Calculated properties

[TASK] C4H10N4S2 in P-1, at 4 GPa: electron effective mass m* = 1.96 m0
[GGA-PBEsol] La3CuTiS7 in P63: electron effective mass m* = 2.66 m0
[GGA-PBEsol] Sc3Ga2N5 in I-4m2, -1.2% biaxial strain in the (001) plane: electron effective mass m* = 0.84 m0
[HSE] cesium tellurate in I4/mmm: electron effective mass m* = 0.76 m0
[LDA] Pb2GeCl6 in R-3m: electron effective mass m* = 0.71 m0
[r²SCAN] K2BaMnV2O8 in P-3m1, +2% biaxial strain in the (11-20) plane (remark: doubtful: the result may have an error that comes from the set-up or the analysis): electron effective mass m* = 1.91 m0
[r2SCAN+rVV10] beta-lead(II) oxide in Pbcm: electron effective mass m* = 0.33 m0
[r2SCAN+D3(BJ)] Hf2PtS6 in C2/m, at 6 GPa (remark: doubtful): electron effective mass m* = 0.41 m0
[GGA-PBEsol] wurtzite aluminum nitride in P63mc, +4.5% shear strain between [1-100] and [11-20]: electron effective mass m* = 0.30 m0
[HSE] Zr2PtNiSi2 in R3m: electron effective mass m* = 1.07 m0
[GGA-PBEsol] InAl3BN5 in Cm: electron effective mass m* = 0.32 m0
[MS-PBEl] C7H4Br2Se in P21/m: electron effective mass m* = 1.34 m0
[mTASK] PbCd4Se5 in Imm2: electron effective mass m* = 0.46 m0
[GGA-PBEsol] SrPbO2 in P-3m1: electron effective mass m* = 0.50 m0
[GGA-PBEsol] potassium hexafluoroantimonate in Fm-3m: electron effective mass m* = 1.11 m0
[rev-vdW-DF2] Au2Bi2ZrO4Se2 in I4/mmm (remark: doubtful: two programs disagree under rev-vdW-DF2): electron effective mass m* = 0.16 m0
[GGA-PBEsol] BaAl2TiO6 in R-3: electron effective mass m* = 2.27 m0
[PBEsol+D3(BJ)] Ba2ZnO3 in Immm, +2% uniaxial strain along [100], other dimensions held: electron effective mass m* = 0.56 m0
[GGA-PBEsol] AgAuAl2S4 in P2221: electron effective mass m* = 0.18 m0
[HSE] SrMoSe4 in I41/amd: electron effective mass m* = 0.50 m0
[r²SCAN] AgCNSe in Pnnm, +1.2% biaxial strain in the (010) plane: electron effective mass m* = 0.49 m0
[WC] K2SF2Cl4 in I4/mmm (remark: doubtful): electron effective mass m* = 0.89 m0
[r2SCAN+rVV10] Na2AlH5 in P4/mmm, +3.6% biaxial strain in the (110) plane: electron effective mass m* = 0.44 m0
[TASK] Al5PSb4 in I-4, at 3 GPa (remark: doubtful): electron effective mass m* = 0.31 m0
[GGA-PBEsol] MgZn4Se4Te in Imm2, -3.6% biaxial strain in the (001) plane, other dimensions held: electron effective mass m* = 0.12 m0
[HSE] Rb3NbO4 in I-42m, +1.5% biaxial strain in the (100) plane: electron effective mass m* = 0.58 m0
[rev-vdW-DF2] MgCd2Sn3O6 in P4mm (remark: doubtful: the gap is so narrow that the bands may be inverted): electron effective mass m* = 1.01 m0
[rVV10] C24H16S2 in P21/c, at 1.5 GPa: electron effective mass m* = 2.35 m0
[WC] Cd3Zn3Se5Te in P3m1, +1.6% biaxial strain in the (0001) plane: electron effective mass m* = 0.07 m0
[HSE] Ca2Ta2O7 in Fd-3m, -1% biaxial strain in the (001) plane: electron effective mass m* = 0.68 m0
[r²SCAN] anti-La2O3-type magnesium nitride, +3% biaxial strain in the (11-20) plane: electron effective mass m* = 0.19 m0
[r2SCAN+rVV10] La4PdO8 in Cmmm: electron effective mass m* = 1.58 m0